Simulation summary

DFT-HSE06 predicts that a (001) slab of FePt3Ga [C2/c] (8.7 Å thin film) has a calculated band gap Eg of 0.00 eV.

DFT-PBEsol gives Ge on the Al site in manganese aluminum (MnAl) [Pm-3m] (substitution level 1/16) a density of electronic states g(E) within roughly 0.4 eV on either side of the Fermi level of 0.974 states/eV per atom, a spin polarization around the Fermi energy of -76.49 %, a M_tot per cell of 28.1 μB and a max. atomic spin moment ms of 1.778 μB.

DFT-r2SCAN predicts that a neutral H interstitial in Pt6Zn8Al [R-3] (30-atom cell, from the pure elements) has a formation energy of 0.23 eV.

DFT-PBEsol gives a (100) slab of MnAu6Ag2 [C2/m] (8.6 Å thin film) a γ_surf of 1.26 J/m^2.

DFT-r2SCAN predicts that RhCo2Ag [P3m1] has a density of electronic states g(E) within roughly 0.4 eV on either side of the Fermi level of 0.778 states/eV per atom, a spin polarization around the Fermi energy of -48.02 % and a max. atomic spin moment ms of 2.086 μB.

DFT-r2SCAN gives ordered Mg0.25Zn0.5Hg0.25Se0.25Te0.75 [Pm] a volume of 29.6 A^3/atom.

DFT-r2SCAN predicts that Zn on the Al site (site 2 of 3) in ordered In0.5Al0.5N [Cm] (substitution level 1/8) has a unit-cell edge length a of 10.79 angstrom, a cell length b of 6.671 angstrom, a cell length c of 7.865 angstrom, an avg. dopant–NN distance (4 neighbors) of 2.062 angstrom and a change in cell volume per atom of 0.845 %.

HSE12s predicts that Nb4VGe3 [I4/mcm] has a density of electronic states g(E) within roughly 0.4 eV on either side of the Fermi level of 0.433 states/eV per atom.